| formula | symmetry | theory | remark | energy of mixing from In5SnSb3Te and In5SnAs3Te in the P1 structure [meV/atom] |
|---|---|---|---|---|
| In5SnSb2AsTe | P1 | SOGGA11-X | doubtful: it includes the strain energy of another functional's geometry | 4.067 |
| SnIn<sub>5</sub>SbAs<sub>2</sub>Te | P1 | PBEsol | - | 2.636 |